Formula, System, Functional, Remark, Result
TS of the oxidative addition Pt(CH3)2(g) + SiH2Cl2(g) → Pt(SiH2Cl)(CH3)2Cl(g), elementary reaction 2 of 2 in the spin-singlet route, ωB97X-D3(BJ), -, absolute frequency of the imaginary mode 133 cm-1; sum of Hirshfeld charges on the atoms of the first reactant 0.18 e
the transition state of the gas-phase reaction Hf(CH3)2Cp2 + Si(NH2)4 → Hf(CH3)(NH2)Cp2 + Si(CH3)(NH2)3, singlet path; second reactant: a molecular model of an amino group; surface modeled: silicon nitride, ωB97X-D3(BJ), "another of the model's groups binds in the highest saddle, which may lie too low", absolute frequency of the imaginary mode 194 cm-1; Hf–N distance for the extra bond between the two reactants 2.66 angstrom; Hf–N Mayer BO (additional inter-reactant bond) 0.30; Hf–Si distance for the extra bond between the two reactants 3.05 angstrom; Hf–Si Mayer BO (additional inter-reactant bond) 0.15; sum of Hirshfeld charges on the atoms of the first reactant -0.17 e
transition state of the gas-phase protolysis WH2Cp2 + HCOOH → WH2(HCOO)Cp + CpH, singlet PES, ωB97X-D3(BJ), -, absolute frequency of the imaginary mode 262 cm-1; W–H distance for the extra bond between the two reactants 2.35 angstrom; W–H Mayer BO (additional inter-reactant bond) 0.14; sum of Hirshfeld charges on the atoms of the first reactant 0.51 e
transition state for SiCl3(CH2CH2CH3) + Si(O)(OSiH3)3 → SiCl3(CH2CH2CH2) + Si(OH)(OSiH3)3 in the gas phase, "doublet path; second reactant: a molecular model of a non-bridging oxygen, which is an Si-O radical; surface modeled: silica", ωB97X-D3(BJ), -, absolute frequency of the imaginary mode 335 cm-1; sum of Hirshfeld charges on the atoms of the first reactant 0.15 e; total spin population on the atoms of the first reactant 0.27
transition state for HfI4 + SiH3OH → Hf(OSiH3)I3 + HI in the gas phase, "singlet path; second reactant: a molecular model of a lone silanol, in its smallest model; surface modeled: silica", ωB97X-D3(BJ), -, absolute frequency of the imaginary mode 718 cm-1; sum of Hirshfeld charges on the atoms of the first reactant 0.07 e
the transition state of the gas-phase reaction Si(CH3)2(N(CH3)2)2 + SiH(OSiH3)3 → Si(CH3)2(N(CH3)2)(Si(OSiH3)3) + HN(CH3)2, singlet path; second reactant: a molecular model of a hydride; surface modeled: silica, ωB97X-D3(BJ), -, absolute frequency of the imaginary mode 102 cm-1; sum of Hirshfeld charges on the atoms of the first reactant 0.40 e
the transition state of the gas-phase ligand exchange Rh(CH2CHCH2)3 + AlI3 → Rh(CH2CHCH2)2I + Al(CH2CHCH2)I2, "singlet path, step 1 of 2", ωB97X-D3(BJ), -, absolute frequency of the imaginary mode 46 cm-1; sum of Hirshfeld charges on the atoms of the first reactant 0.42 e
the transition state of the gas-phase abstraction Al(CH3CH(CH3)O)(CH3)2 + CH3 → Al(CH3CH(CH3)O)(CH2)(CH3) + CH4, doublet path, ωB97X-D3(BJ), -, absolute frequency of the imaginary mode 1703 cm-1; sum of Hirshfeld charges on the atoms of the first reactant 0.00 e; total spin population on the atoms of the first reactant 0.47